DFT results

bare TiN(100) surface, reaction [C3H4F3S]* + MoCl5 → Cl* + [C3H4F3S]MoCl4 at a full inhibitor layer of CF3C2H4SH (bound by CF3C2H4SH → C3H4SF3* + ½ H2; 5.6 per nm²), less one molecule per cell,, 1.78 nm² supercell, gas pressure 10 Pa by transition-state theory on optB88-vdW//r2SCAN+rVV10 (remark: not checked against measurements; from a constrained structure, not a true saddle; its electronic state is in doubt; the top may be a constrained point on the way into the layer; with estimated vibrations) -> log10 of the surface reaction rate constant relative to the adsorbed state, k in s⁻¹, T = 400 °C 0.7